Calculated properties

| formula | space group | case | method | remark | calculated band gap E<sub>g</sub> [eV] |
|---|---|---|---|---|---|
| ordered Mo<sub>0.25</sub>W<sub>0.75</sub>C | Cm | - | PBEsol | - | 0.00 |
| Ba<sub>3</sub>Se | R-3m | - | HSE06 | - | 0.00 |
| HfMo2SiC4 | P3m1 | - | HSE06 | - | 0.00 |
| GaIn<sub>5</sub>Sb<sub>6</sub> | P3m1 | - | LDA | - | 0.00 |
| As<sub>7</sub>Ga<sub>3</sub>In<sub>4</sub> | R3m | - | HISS | - | 0.74 |
| Au<sub>2</sub>LuSi<sub>2</sub> | I4/mmm | - | TM | - | 0.00 |
| ordered Mg<sub>0.2</sub>Cd<sub>0.8</sub>S<sub>0.4</sub>Se<sub>0.6</sub> | R3m | on the lattice of MgZn4S2Se3 | HSE06 | - | 1.97 |
| Al<sub>3</sub>PdZr<sub>2</sub> | R-3m | -1.5% uniaxial strain along [1-100] | LDA | - | 0.00 |
| CNbRuTa | P-6m2 | - | HSE06 | - | 0.00 |
| AlBNP | Pmc2<sub>1</sub> | +3% biaxial strain in the (001) plane, other dimensions held | HSE12s | - | 1.29 |
| HgAs2 | Fmmm | - | PBEsol | doubtful | 0.00 |
| SrCaI4 | P2/m | +1% biaxial strain in the (100) plane | HISS+SOC | - | 4.77 |
| CGe<sub>2</sub>Sn | Pmm2 | - | HSE06 | - | 0.00 |
| ordered LiMg<sub>0.5</sub>Cd<sub>0.5</sub>N | R3m | - | WC | - | 0.43 |
| Br<sub>4</sub>CsInRb<sub>2</sub> | P2/m | +2.4% uniaxial strain along [010] | DD-r²SCANH | - | 5.36 |
| TiNiGe | Pnma | -1.5% biaxial strain in the (001) plane | PBEsol | - | 0.00 |
| LuO<sub>4</sub>W | P2/c | at 15 GPa | HSEsol | doubtful: the run may have ended in a false, metastable or unconverged electronic or spin state | 0.00 |
| ordered Ge<sub>0.25</sub>Si<sub>0.75</sub> | R3m | - | HSE06 | - | 1.05 |
| Br<sub>2</sub>ClTl<sub>3</sub> | P-3m1 | - | MS2 | - | 2.45 |
| Ag<sub>2</sub>GeHgS<sub>2</sub>Te<sub>2</sub> | C2 | - | evGW0@r²SCAN | - | 0.70 |
| Ag<sub>2</sub>SiTe<sub>4</sub>Zn | I-42m | - | r²SCAN | - | 0.48 |
| In<sub>2</sub>STe<sub>2</sub> | I4<sub>1</sub>md | - | DD-PBE0 | - | 2.12 |
| Au<sub>2</sub>PdZn | P4/mmm | - | HSE06 | - | 0.00 |
| ordered Zr<sub>0.5</sub>Ti<sub>0.5</sub>SnC<sub>2</sub> | P3m1 | - | PBEsol | - | 1.07 |